compound	case	theory	remark	¹⁴N Fermi contact hyperfine constant [MHz]	axial part b of the ¹⁴N hyperfine interaction (A∥ = a$_{iso}$ + 2b) [MHz]
Al1 N1	($\mathrm{Sc_{Al}}$ + $\mathrm{N_{i}}$) complex, charge +1, spin 1, about Cs symmetry, nucleus: N with 4 Al at 1.84 to 1.91 Å, 2.72 Å from the atom with the most spin, mean of 2 alike	r2SCAN on HSE06 geometries	in a test radical the isotropic part was over 25% off the all-electron value	3.17	1.00